Simulation summary

With Stillinger-Weber (force field), we obtain for ZnHg2Te3 (Imm2) a bulk elastic modulus of 45 GPa. With PBE+D3, we obtain for the (0001) surface of α-quartz GeO2 (P3221) (5.7 Å film) an IP of 8.0 eV.